Computed values

crystal  symmetry  theory  remark  alloy formation enthalpy from the Amm2 parent compounds InGa2AlP4 and SbGa2AlP4 [meV per atom]
monoclinic In2SbGa6Al3P12  No. 5  r2SCAN  doubtful: the cell and its end members may not have kept one structure  14.19
monoclinic InSb2Ga6Al3P12  No. 5  rev-vdW-DF2  doubtful: it includes the strain energy of another functional's geometry  21.43